DFT results

the reaction CHCHCHCHCHCH2CHC* → CHCHCHCHCHCHCHC* + H* on Al-terminated θ-CuAl2(001); harmonic transition-state theory on rev-vdW-DF2 (remark: this method missed its lab check on barriers); log10 of the forward rate constant in s⁻¹ (200 °C): 4.0; log10 of the forward rate constant in s⁻¹ (300 °C): 5.7; log10 of the forward rate constant in s⁻¹ (400 °C): 6.9; log10 of the backward rate constant in s⁻¹ (300 °C, per site at unit coverages): 6.1
cyclo[CH$_2$CH$_2$CH$_2$CH$_2$CH$_2$]* → cyclo[CH$_2$CH$_2$CH$_2$CH$_2$CH]* + H* on Ni-terminated δ-Ni$_2$Si(100) (axes b < a < c); harmonic transition-state theory on optB88-vdW//rev-vdW-DF2 (remark: the same calculation in rev-vdW-DF2 missed its lab check on barriers); log10 of the forward rate constant in s⁻¹ (200 °C): 3.2; log10 of the forward rate constant in s⁻¹ (300 °C): 4.8; log10 of the forward rate constant in s⁻¹ (400 °C): 5.9; log10 of the backward rate constant in s⁻¹ (300 °C, per site at unit coverages): 8.5; log10 of the reaction probability per collision from the gas (300 °C): -4.7